DFT results

At the DFT (PBEsol) level, MgZn2O3 (I4/mmm) ((001)-plane biaxial strain: +0.8%) shows a strain-induced change in total energy of 0.884 meV atom⁻¹ and an average of the two in-plane principal stresses (tension taken as positive) of 1.971 GPa.
At the MACE-MPA-0+D3(BJ) (machine-learned potential) level, Sr2AuBiO6 (C2/m) (+1.6% (010) biaxial strain, out-of-plane dimension fixed) shows a strain-induced change in total energy of 4.721 meV atom⁻¹ and an average of the two in-plane principal stresses (tension taken as positive) of 2.978 GPa.